Calculated properties

Hf2Ti2VN5 (R-3m); PBE; average volume per atom: 10.3 Å³/atom
Ti2Ta2VN5 (I4mm); PBEsol; theoretical VBM–CBM gap: 0.00 eV